With HSE06-D3(BJ)//r2SCAN+rVV10, we obtain for the reaction H* + H* → H2(g) (recombinative desorption; both atoms leave one Ge atom) with both atoms from the first of two neighbouring top atoms that aren't dimerised (GeH-H and GeH-H) on Si(001) surface with a 2×1 surface unit cell and H termination (slab model with a 2.36 nm² lateral cell) (remark: r2SCAN+rVV10 missed its lab check on barriers) an activation barrier of 1.73 eV and a reverse barrier (from the adsorbed products) of 0.63 eV.

With r2SCAN+rVV10, we obtain for the reaction N-H* + AlMe3 → N-AlMe2* + CH4 (first ligand exchange) on α-cristobalite SiO2(101) with 4.9 NH2 per nm² (1.63 nm² cell) (remark: this method missed its lab check on barriers; the surface is metastable, as it has a lower form) an activation barrier (from the adsorbed state) of 1.19 eV, a transition-state energy (relative to the separated reactants) of -0.37 eV and a reverse barrier (from the adsorbed products) of 1.39 eV.